Simulation summary

[r2SCAN+rVV10] ZnNiTe [R3m]: formation energy = -0.28 eV per atom
[r2SCAN] Te0.938Se0.062O3 [R-3c], randomly substituted solid solution: formation energy = -0.88 eV per atom
[r2SCAN] Zn8TeSe7 [F-43m]: formation energy = -0.80 eV per atom
[r2SCAN] ZrHfVSi (Zr fraction 0.75) [P4/nmm], randomly substituted solid solution: formation energy = -0.80 eV per atom
[r2SCAN+U] VSiO(PO4)2 [P4/ncc]: formation energy = -2.61 eV per atom
[r2SCAN+rVV10] SnBiAs [C2/m]: formation energy = 0.03 eV per atom
[r2SCAN+U] GdTi0.625Al0.375O3 [Pnma], random alloy: formation energy = -3.58 eV per atom
[r2SCAN+rVV10] Ag2In2Te3Se [C2]: formation energy = -0.36 eV per atom
[r2SCAN] CuGa0.875B0.125S2 [I-42d], randomly substituted solid solution: formation energy = -0.67 eV per atom
[r2SCAN+U] YTi0.5V0.5O3 [Pnma], randomly substituted solid solution: formation energy = -3.45 eV per atom
[r2SCAN] NaPr2IrO6 [P21/c]: formation energy = -2.44 eV per atom
[r2SCAN] PdCrO2 [R-3m]: formation energy = -1.69 eV per atom